Computed values

CdHg4Zn3Te8 in P3m1
functional: r2SCAN
remark: doubtful: the gap is so narrow that the bands may be inverted
hole effective mass (harmonic mean over directions): 0.075 m_0

GaAl2BSb4 in Pm
functional: r2SCAN
hole effective mass (harmonic mean over directions): 0.138 m_0

Ag3AsS4 in I-42m
functional: r2SCAN
remark: doubtful
hole effective mass (harmonic mean over directions): 0.917 m_0

CsLaTeSe in R3m
functional: TASK
remark: doubtful
hole effective mass (harmonic mean over directions): 0.928 m_0

ScGa2Cu3O6 in C2/m
functional: r2SCAN
remark: doubtful
hole effective mass (harmonic mean over directions): 3.519 m_0

K2Mg2SbBi in P4mm
functional: optPBE-vdW
remark: doubtful
hole effective mass (harmonic mean over directions): 0.252 m_0

AgZn2GaS4 in I-42m
functional: PBEsol
hole effective mass (harmonic mean over directions): 0.448 m_0
Voigt–Reuss–Hill shear modulus: 28.40 GPa
Young's modulus E in the Hill approximation: 75.79 GPa
elastic modulus C11: 100.5 GPa
elastic modulus C12: 65.09 GPa
elastic modulus C13: 64.45 GPa

GaClBrI in P2_1/m
functional: r2SCAN+D3(BJ)
remark: doubtful
hole effective mass (harmonic mean over directions): 2.528 m_0

ScGaSe2O6F2 in Pm
functional: r2SCAN
remark: doubtful
hole effective mass (harmonic mean over directions): 2.236 m_0

Ba3SrTaNbO9 in P3m1
functional: r2SCAN+D3(BJ)-ATM
remark: doubtful
hole effective mass (harmonic mean over directions): 1.858 m_0

Tl2HSBr in P4mm
functional: r2SCAN+SOC
hole effective mass (harmonic mean over directions): 0.384 m_0

HfCrSi2C4 in P3m1
functional: r2SCAN+rVV10
remark: doubtful: the gap is so narrow that the bands may be inverted
hole effective mass (harmonic mean over directions): 0.271 m_0